Computed values

When As2Ge2HgP2Zn [P1] is calculated with DFT-LDA, the energy of mixing from ZnGePAs and HgGePAs in the Cc structure is 6.744 meV/atom.